First-principles data

Q: What does LDA give for Cd(Ga) (site 2 of 6) in Ga6As5Sb (No. 156) (1 out of 18)?
A: The computed E_gap (HOMO-LUMO) is 0.000 eV.

Task: estimate the rVV10 result for a 2D sheet of As2S2Se (No. 14) (layer number N = 1).
Answer: cleavage energy Ecl 0.39 J/m2

Task: estimate the PBEsol result for the (100) surface of UPb2 (Cmmm) (6.7 Å film).
Answer: specific surface energy 0.77 J/m2

Task: estimate the EAM (force field) result for Ta5Mo4Co (No. 123).
Answer: elastic modulus C44 91.73 GPa, Hill-averaged Poisson ratio 0.330, vL (polycrystal) 4.749 km/s, transverse wave speed cT in a polycrystalline solid 2.391 km/s and Debye temperature (elastic) 314.7 K